Calculated properties

crystal  symmetry  case  theory  remark  mean electronic relative permittivity  long-wavelength refractive index (mean over directions)
LuScInF7  Amm2  -  PBEsol  -  2.855  1.690
SrZrPb2O7  C2  -  PBEsol  doubtful  6.480  2.546
CsLi2Sb  Fm-3m  -  PBEsol  doubtful  10.10  3.178
In3Al2P5  I-4m2  +2% biaxial strain in the (001) plane, other dimensions held  PBEsol  doubtful  10.20  3.194